Calculated properties

Zn<sub>Ti</sub> in titanium [P6<sub>3</sub>/mmc] was studied in PBEsol on r²SCAN geometries (remark: not checked against measurements), where its dissolution energy of Zn, referenced to bulk Zn equals -0.31 eV. Within transition-state theory on ωB97M-V//r²SCAN+rVV10, the reaction Ni(CO)4 → Ni(CO)3* + CO (neutral ligand's displacement) on hydroxylated monoclinic HfO2(-111), with 2.3 terminal OH and 2.3 bridging OH per nm² (1.31 nm² cell) (remark: not checked against measurements) is found to have a log10 of the surface reaction rate constant in s⁻¹, starting from the adsorbed state, at 300 °C of 2.6 and a log10 of the surface reaction rate constant in s⁻¹, starting from the adsorbed state, at 400 °C of 4.2. Within PBE0-D3(BJ) on r²SCAN+rVV10 geometries, the reaction Si-N + H2 → Si-H + H-N of one molecule with one Si-N bond in Hf<sub>2</sub>Si<sub>2</sub>O<sub>5</sub>N<sub>2</sub> (amorphous) (at one 1.74 Å bond picked as typical, with the attacked Si bonded to 1 O and 3 N, and the leaving N to 2 Si and 1 Hf at angles of 91° and 138° to the bond) (remark: not checked against measurements; a learned potential made the glass; the search is unsure in glasses with a metal) is found to have a pre-reactive complex energy relative to the separated reactants (free molecule and empty glass) of -0.25 eV. the gas-phase ion-pair formation e⁻ + NbF4(NHMe) → NbF3(NHMe)⁺ + F⁻ + e⁻ was studied in CCSD(T)//ωB97X-D3(BJ) (remark: not checked against measurements), where its thermodynamic energy threshold E<sub>thr</sub> at 0 K equals 9.21 eV. As on Si's site next to Mg on Si's site in 4H-SiC [P63mc] (4H polytype, charge +1, spin 1, on the hexagonal site of Si and the quasi-cubic site of Si, about Cs symmetry, nucleus: Si with 4 C at 1.85 to 1.88 Å, 1.85 Å from the atom with the most spin, mean of 2 alike) was studied in HSE06, where its Voronoi spin population of the atom equals 0.003 electrons, its s-projected spin magnetization within the atom's PAW sphere equals -0.003 electrons, its spin-up minus spin-down p occupation in the atom's PAW sphere equals -0.005 electrons and its atomic d spin population ρ<sub>d</sub> (PAW sphere) equals 0.010 electrons. Within HISS, the As<sub>Ge</sub>–Va<sub>Ge</sub> center in diamond-cubic germanium (μ<sub>tot</sub>(q = -2) = 1 μB, μ<sub>tot</sub>(q = -3) = 0 μB) (remark: the carrier changes its orbital on the way; such barriers missed their lab check, and real ones can be far lower) is found to have an electron capture barrier E<sub>b</sub> (classical, CCD, initial charge state q = -2) of 0.03 eV, a Marcus activation energy for electron capture by the defect in charge state -2 of 0.04 eV and an E<sub>b</sub> (Marcus), hole capture, q = -3 of 1.02 eV. Within HSE06, interstitial Rh in wurtzite GaN [P63mc] (charge 0, spin 1/2, about C1 symmetry, nucleus: Ga with 4 N at 1.89 to 2.12 Å and 1 Rh at 2.30 Å, 2.3 Å from the atom with the most spin) (remark: the isotropic part lacks core polarization) is found to have a ⁶⁹Ga A-tensor eigenvalue of least magnitude of -60.6 MHz, a ⁶⁹Ga principal hyperfine coupling constant (second largest in magnitude) of -73.7 MHz and a ⁶⁹Ga principal hyperfine coupling constant (largest in magnitude) of -78.0 MHz. SiH<sub>2</sub>I<sub>2</sub> on unpassivated GaAs(110) (0.74 intact molecules per nm²) was studied in ωB97M-V//r²SCAN+rVV10 (remark: the same calculation in r2SCAN+rVV10 missed its lab check; at best metastable, as a reacted form is lower in r2SCAN+rVV10), where its binding energy to the surface (negative if bound) equals -0.96 eV. Within DD-PBE0 on HSE06 geometries, Cr<sub>Si</sub> in disilicon dinitride oxide [Cmc2<sub>1</sub>] (charge 0, spin 1, about C1 symmetry, nucleus: Si with 1 O at 1.62 Å and 3 N at 1.72 Å, 3.06 Å from the atom with the most spin) (remark: the isotropic part lacks core polarization) is found to have a Fermi-contact hyperfine coupling a for silicon-29 of -10.2 MHz and a ²⁹Si dipolar hyperfine coupling T (A∥ = a<sub>iso</sub> + 2T) of -1.11 MHz. An O atom (bonded to 2 In, 1 Ga and 1 Zn; 3.99 Å from the defect) at interstitial H (charge +1; as a hydroxyl; nearest metals Zn at 2.4 Å, In at 2.5 Å, Zn at 2.7 Å, In at 2.8 Å and Ga at 2.8 Å) in amorphous mixed oxide of indium, gallium and zinc in the atomic proportions 3:1:2 was studied in LAK on r²SCAN geometries (remark: such values missed their lab check; a learned potential made the glass; the sign means little, as η is near 1), where its ¹⁷O C_Q equals 2.13 MHz. a free-standing HfO<sub>2</sub> slab (parent phase: monoclinic P21/c, orientation: (-111), cation layers: 6) (clean surface, co-doped with 1 Ta for Hf and 1 N for O per 44 Å² cell, placed in the outermost cation layer) was studied in r²SCAN+rVV10 (remark: not checked against measurements), where its mean doping-induced bond-vector change in cation layer 1 from the dopant-side face equals 0.09 Å, its mean doping-induced bond-vector change in cation layer 2 from the dopant-side face equals 0.05 Å, its mean doping-induced bond-vector change in cation layer 3 from the dopant-side face equals 0.02 Å, its mean doping-induced bond-vector change in cation layer 4 from the dopant-side face equals 0.01 Å, its mean doping-induced bond-vector change in cation layer 5 from the dopant-side face equals 0.00 Å and its mean doping-induced bond-vector change in cation layer 6 from the dopant-side face equals 0.00 Å. Within r²SCAN+rVV10, a top Sn atom (originally bonded to 6 F) carrying 3 CF3COO (the surface has 3 F fewer) on SnF<sub>4</sub>(001) slab (1.65 nm² supercell) (remark: a state may be metastable) is found to have a Bader charge q of the tin atom of 2.68 e, a Q<sub>Bader</sub>(ligands, total) of -1.80 e, a displacement of the Sn atom away from the surface of 1.15 Å, a shortest tin–surface bond length of 2.14 Å and a number of remaining Sn–surface bonds of 4.